DFT results

With r²SCAN, we obtain for HfNi2Si2 (space group I4/mmm) a second-order elastic constant C33 of 298.8 GPa, a second-order elastic constant C44 of 103.7 GPa, a νH of 0.305, a polycrystalline longitudinal elastic wave velocity vl of 5.899 km s⁻¹, a transverse wave speed cT in a polycrystalline solid of 3.126 km s⁻¹ and a θD^el of 438.9 K.
With PBEsol, we obtain for MoV2B6 (space group P6/mmm) a second-order elastic constant C33 of 484.7 GPa, a second-order elastic constant C44 of 208.9 GPa, a νH of 0.212, a polycrystalline longitudinal elastic wave velocity vl of 9.978 km s⁻¹, a transverse wave speed cT in a polycrystalline solid of 6.034 km s⁻¹ and a θD^el of 992.7 K.